First-principles data

compound; case; method; remark; ⁶⁷Zn quadrupolar coupling constant C_Q [MHz]; EFG asymmetry parameter η
amorphous InGaZnO4 cooled from the melt at 3 K/ps; "Zn atom (bonded to 4 O; 3.76 Å from the defect) at an O vacancy holding one H (charge +1; as H on metal; the missing O was bonded to 1 In, 1 Ga and 2 Zn; nearest metals Ga at 1.9 Å, Zn at 2.1 Å, Zn at 2.5 Å, In at 2.6 Å and Ga at 3.5 Å)"; DFT (r2SCAN); "such values missed their lab check; a learned potential made the glass"; 27.4; 0.61